First-principles data

| Formula | Symmetry | System | Functional | n-type conductivity effective mass from HSE06 bands [m0] |
|---|---|---|---|---|
| I2Pb | P6_3/mmc, no. 194 | carriers: electrons | a thermal average over PBEsol's bands (fitted to HSE06's, with spin-orbit coupling) | 0.813 |